amorphous HfO2 with 6.7 OH per nm², tetrakis(dimethylamido)hafnium adsorbed on a full inhibitor layer of pinacolborane (bound by HBpin + H* → BC6H12O2* + H2; 3.3 per nm²), 1.19 nm² cell, gas at 10 Pa / transition-state theory on rev-vdW-DF2//r²SCAN+rVV10 (remark: not checked against measurements; one patch of a glass that a learned potential made; with estimated vibrations) / log10 of the equilibrium fractional coverage by the intact molecule, ignoring reactions (250 °C) -10.3
bare TiN(100) surface, Mo(CO)6 adsorbed on a full inhibitor layer of pyrrole (bound by pyrrole → C4H4N* + ½ H2; 3.9 per nm²), 1.78 nm² surface unit cell, gas-phase pressure of 10 Pa / transition-state theory on r²SCAN+rVV10 (remark: not checked against measurements; the inhibitors move aside, over an unknown barrier; with estimated vibrations) / log10 of the equilibrium fractional coverage by the intact molecule, ignoring reactions (250 °C) -8.3
bare Ru(0001) surface, H2 adsorbed on a full inhibitor layer of benzaldehyde (bound by benzaldehyde → C7H5O* + ½ H2; 2.5 per nm²), 1.57 nm² surface unit cell, gas-phase pressure of 10 Pa / transition-state theory on rev-vdW-DF2//r²SCAN+rVV10 (remark: r2SCAN+rVV10 missed its lab check on layers' densities and losses; includes a rearrangement of the surface) / log10 of the equilibrium fractional coverage by the intact molecule, ignoring reactions (250 °C) -10.5
bare W(110) surface, H2 adsorbed on a full inhibitor layer of HCOOH (bound by HCOOH → CHO2* + ½ H2; 7.4 per nm²), 1.48 nm² surface unit cell, gas-phase pressure of 10 Pa / transition-state theory on rev-vdW-DF2//r²SCAN+rVV10 (remark: r2SCAN+rVV10 missed its lab check on layers' densities and losses) / log10 of the equilibrium fractional coverage by the intact molecule, ignoring reactions (250 °C) -8.0
amorphous SiO2 with 4.1 OH per nm², tetrakis(dimethylamido)hafnium adsorbed on a full inhibitor layer of octylphosphonic acid (bound by OctPO3H2 + OH* → PC8H18O3* + H2O; 4.1 per nm²), 1.45 nm² cell, gas at 10 Pa / transition-state theory on rev-vdW-DF2//r²SCAN+rVV10 (remark: not checked against measurements; one patch of a glass that a learned potential made; the slab has a lower form; with estimated vibrations) / log10 of the equilibrium fractional coverage by the intact molecule, ignoring reactions (250 °C) -9.6